Calculated properties

solid Ag(C8H23Si3)(C11H20N2) (C8H23Si3 has SMILES CC[Si-]([Si](C)(C)C)[Si](C)(C)C, C11H20N2 has SMILES CC(C)(C)n1[c-][n+](C(C)(C)C)cc1), molecular solid, P-1, 2 f.u. per primitive cell; rev-vdW-DF2 (remark: this method missed its lab check on differences between like compounds; this functional's sublimation energies depend on the pseudopotentials); static sublimation energy without vibrational contributions 157.2 kJ mol⁻¹; heat of sublimation at 298 K 153.4 kJ mol⁻¹; cohesive energy of the crystal relative to unrelaxed molecules 163.1 kJ mol⁻¹; conformational energy change from the in-crystal to the relaxed gas-phase geometry -5.9 kJ mol⁻¹
the sublimation Ti2(C6H18N4Si)2(NMe2)4(s) → Ti2(C6H18N4Si)2(NMe2)4(g) (C6H18N4Si has SMILES CN(C)[Si]([N-2])(N(C)C)N(C)C), molecular crystal, space group P-1, 1 formula unit per primitive cell; r2SCAN-D4//rev-vdW-DF2 (remark: the same calculation in rev-vdW-DF2 missed its lab check on differences between like compounds); static sublimation energy without vibrational contributions 148.4 kJ mol⁻¹; heat of sublimation at 298 K 145.6 kJ mol⁻¹; D4 contribution to ΔE_sub (static) 111.4 kJ mol⁻¹
sublimation 1/2 Cu2(C12H30N5Si2)2(s) → CuC12H30N5Si2(g) (C12H30N5Si2 has SMILES CN(C)C(=N[Si](C)(C)C)N=C([N-][Si](C)(C)C)N(C)C), molecular solid, C2/c, 2 f.u. per primitive cell; r2SCAN-D4//rev-vdW-DF2 (remark: the same calculation in rev-vdW-DF2 missed its lab check on differences between like compounds); static sublimation energy without vibrational contributions 222.2 kJ mol⁻¹; enthalpy of sublimation at 298 K, estimated as the static sublimation energy minus 2RT 217.3 kJ mol⁻¹
the sublimation Ga3(NMe2)3H6(s) → Ga3(NMe2)3H6(g), molecular crystal, space group P21/c, 4 formula units per primitive cell; PBE0-D4//rev-vdW-DF2 (remark: the same calculation in rev-vdW-DF2 missed its lab check on differences between like compounds); static sublimation energy without vibrational contributions 97.1 kJ mol⁻¹; heat of sublimation at 298 K 93.5 kJ mol⁻¹; D4 contribution to ΔE_sub (static) 93.4 kJ mol⁻¹
solid C18H40Cl2N2Si4, molecular crystal, space group P21/c, 2 formula units per primitive cell; r2SCAN-D4//rev-vdW-DF2 (remark: the same calculation in rev-vdW-DF2 missed its lab check on differences between like compounds); static sublimation energy without vibrational contributions 119.2 kJ mol⁻¹; enthalpy of sublimation at 298 K, estimated as the static sublimation energy minus 2RT 114.2 kJ mol⁻¹; D4 contribution to ΔE_sub (static) 86.7 kJ mol⁻¹
solid Ru(C12H13)(C5H5) (C12H13 has SMILES C1=CC(CCc2ccc[cH-]2)=CC1), disordered molecular solid treated as ordered, P21/c symmetry, primitive cell of 4 formula units, packing assumed from the corresponding iron compound; r2SCAN-D4//rev-vdW-DF2 (remark: the same calculation in rev-vdW-DF2 missed its lab check on differences between like compounds); static sublimation energy without vibrational contributions 121.0 kJ mol⁻¹; enthalpy of sublimation at 298 K, estimated as the static sublimation energy minus 2RT 116.0 kJ mol⁻¹; D4 contribution to ΔE_sub (static) 73.1 kJ mol⁻¹
solid Al(C9H22N3Si)(Me)2 (C9H22N3Si has SMILES [CH2-][Si](C)(C)C1N(C)CN(C)CN1C), molecular crystal, space group P21/c, 4 formula units per primitive cell; PBE0-D4//rev-vdW-DF2 (remark: the same calculation in rev-vdW-DF2 missed its lab check on differences between like compounds); static sublimation energy without vibrational contributions 97.4 kJ mol⁻¹; enthalpy of sublimation at 298 K, estimated as the static sublimation energy minus 2RT 92.5 kJ mol⁻¹; D4 contribution to ΔE_sub (static) 99.9 kJ mol⁻¹
the sublimation 1/4 Zn4(dmae)4(Me)4(s) → ZnC5H13NO(g), molecular crystal, space group P42/n, 2 formula units per primitive cell; r2SCAN+rVV10//rev-vdW-DF2 (remark: the same calculation in rev-vdW-DF2 missed its lab check on differences between like compounds); static sublimation energy without vibrational contributions 145.2 kJ mol⁻¹; heat of sublimation at 298 K 140.4 kJ mol⁻¹
solid Hf(C8H13O3)4 (C8H13O3 has SMILES CC([O-])=CC(=O)OC(C)(C)C), hypothetical molecular crystal, I41/a, primitive cell containing 2 f.u., structure prototype: the Zr analog; PBE0-D4//rev-vdW-DF2 (remark: the same calculation in rev-vdW-DF2 missed its lab check on differences between like compounds); static sublimation energy without vibrational contributions 165.9 kJ mol⁻¹; heat of sublimation at 298 K 161.6 kJ mol⁻¹; D4 contribution to ΔE_sub (static) 184.0 kJ mol⁻¹
solid C7H12Cl3N3Si (SMILES Cl[Si-]1(Cl)(Cl)N2CCC[N+]3=C2N1CCC3), molecular solid, P21/c, 4 f.u. per primitive cell; PBE0-D4//rev-vdW-DF2 (remark: the same calculation in rev-vdW-DF2 missed its lab check on differences between like compounds); static sublimation energy without vibrational contributions 124.2 kJ mol⁻¹; enthalpy of sublimation at 298 K, estimated as the static sublimation energy minus 2RT 119.3 kJ mol⁻¹; D4 contribution to ΔE_sub (static) 101.6 kJ mol⁻¹
solid Zr(mmp)2(OtBu)2, molecular crystal, space group P212121, 4 formula units per primitive cell, an ordered model of a disordered crystal; rev-vdW-DF2 (remark: this method missed its lab check on differences between like compounds; this functional's sublimation energies depend on the pseudopotentials); static sublimation energy without vibrational contributions 130.5 kJ mol⁻¹; enthalpy of sublimation at 298 K, estimated as the static sublimation energy minus 2RT 125.5 kJ mol⁻¹; cohesive energy of the crystal relative to unrelaxed molecules 139.9 kJ mol⁻¹; conformational energy change from the in-crystal to the relaxed gas-phase geometry -9.4 kJ mol⁻¹
solid Zr(C17H16)(Me)2 (C17H16 has SMILES CC(C)(c1ccc[cH-]1)c1cc[c-]2ccccc12), molecular crystal, space group P-1, 2 formula units per primitive cell; r2SCAN-D4//rev-vdW-DF2 (remark: the same calculation in rev-vdW-DF2 missed its lab check on differences between like compounds); static sublimation energy without vibrational contributions 112.0 kJ mol⁻¹; enthalpy of sublimation at 298 K, estimated as the static sublimation energy minus 2RT 107.0 kJ mol⁻¹; D4 contribution to ΔE_sub (static) 71.0 kJ mol⁻¹
solid Pd(acac)2, molecular crystal, space group P21/c, 2 formula units per primitive cell; r2SCAN+rVV10//rev-vdW-DF2 (remark: the same calculation in rev-vdW-DF2 missed its lab check on differences between like compounds); static sublimation energy without vibrational contributions 140.0 kJ mol⁻¹; heat of sublimation at 298 K 133.9 kJ mol⁻¹
solid C12H32GeN4 (SMILES CC(C)[NH][Ge]([NH]C(C)C)([NH]C(C)C)[NH]C(C)C), molecular crystal, space group C2, 1 formula unit per primitive cell, hypothetical packing copied from the Si analogue; r2SCAN-D4//rev-vdW-DF2 (remark: the same calculation in rev-vdW-DF2 missed its lab check on differences between like compounds); static sublimation energy without vibrational contributions 125.9 kJ mol⁻¹; enthalpy of sublimation at 298 K, estimated as the static sublimation energy minus 2RT 121.0 kJ mol⁻¹; D4 contribution to ΔE_sub (static) 70.7 kJ mol⁻¹
solid Nb(acac)(OMe)3Cl, molecular crystal, space group Pbca, Z = 8; PBE0-D4//rev-vdW-DF2 (remark: the same calculation in rev-vdW-DF2 missed its lab check on differences between like compounds); static sublimation energy without vibrational contributions 110.7 kJ mol⁻¹; enthalpy of sublimation at 298 K, estimated as the static sublimation energy minus 2RT 105.8 kJ mol⁻¹; D4 contribution to ΔE_sub (static) 101.8 kJ mol⁻¹
solid Ga(C6H15Sb)(tBu)3 (C6H15Sb has SMILES C[CH2][Sb]([CH2]C)[CH2]C), molecular solid, P21/c, 4 f.u. per primitive cell; r2SCAN-D4//rev-vdW-DF2 (remark: the same calculation in rev-vdW-DF2 missed its lab check on differences between like compounds); static sublimation energy without vibrational contributions 115.2 kJ mol⁻¹; enthalpy of sublimation at 298 K, estimated as the static sublimation energy minus 2RT 110.3 kJ mol⁻¹; D4 contribution to ΔE_sub (static) 78.3 kJ mol⁻¹